DFT results

Calculations on Hf2Fe3Co [P6_3/mmc] with r²SCAN yield a ΔHf of -0.26 eV per atom.
With r²SCAN+rVV10, we obtain for Cu2Ga2Se3S [C2] a ΔHf of -0.59 eV per atom.
With PBE0, we obtain for Ca3Al8RhO16 [Cm] a ΔHf of -2.94 eV per atom.
With r²SCAN+rVV10, we obtain for Ta5S8 [C2/m] a ΔHf of -1.22 eV per atom.
With r²SCAN, we obtain for Nb2Au [I4/mmm] a ΔHf of 0.03 eV per atom.
With r²SCAN+rVV10, we obtain for RbGdHgS3 [Cmcm] a ΔHf of -1.49 eV per atom.
Calculations on Si4AsTe5 [Immm] with r²SCAN+rVV10 yield a ΔHf of 0.23 eV per atom.
Calculations on ZrPt5Si [P4/mmm] with r²SCAN yield a ΔHf of -1.01 eV per atom.